Q: What does r2SCAN give for Hg3Cd3SeTe5 (P1)?
A: The computed gap between filled and empty levels is 0.036 eV.

Q: What does optB88-vdW give for Cd substituting for Ga (site 4 of 5) in InGa5PAs5 (Pm) (1 in 10)?
A: The computed gap between filled and empty levels is 0.000 eV.

Task: estimate the HSE06 result for Zn substituting for B in B2CS (I-42d) (1 in 32) (remark: doubtful: a missing or small moment may come from starting with too little spin, or none).
Answer: computed gap between filled and empty levels 0.000 eV

Q: What does optB88-vdW give for lead on the germanium site (Pb_Ge) in wurtz-stannite CdAg2GeS4 (substitution level 1/4)?
A: The computed gap between filled and empty levels is 0.279 eV.

Q: What does PBEsol give for a neutral As vacancy (site 2 of 3) in Ga7As3Sb4 (Cm) (42-atom cell)?
A: The computed gap between filled and empty levels is 0.000 eV.

Q: What does mBEEF give for a neutral silicon vacancy (V_Si) (site 9 of 9) in Ge3Si13 (Pmm2) (supercell size: 32 atoms)?
A: The computed gap between filled and empty levels is 0.000 eV.

Task: estimate the HSE06 result for tin on the antimony site (Sn_Sb) (site 2 of 7) in Al2Ga6AsSb7 (Cm) (14.3% Sn doping).
Answer: computed gap between filled and empty levels 0.000 eV

Task: estimate the PBEsol result for a neutral barium vacancy (V_Ba) in monoclinic CoBa2Si2O7 (supercell size: 24 atoms).
Answer: computed gap between filled and empty levels 0.032 eV

Q: What does LDA+U give for VWMoMn intermetallic (F-43m)?
A: The computed gap between filled and empty levels is 0.000 eV.

Q: What does PBEsol give for C substituting for As (next to 3 As and 1 Fe) in FeAs4 (C2/m) (1 in 24)?
A: The computed gap between filled and empty levels is 0.000 eV.

Task: estimate the PBEsol result for antimony on the manganese site (Sb_Mn) in yttrium zinc manganese oxide Y2ZnMnO6 (C2/m) (substitution level 1/4).
Answer: computed gap between filled and empty levels 0.000 eV

Q: What does PBEsol give for Li substituting for As in CdAs2 (I4122) (1 in 16)?
A: The computed gap between filled and empty levels is 0.130 eV.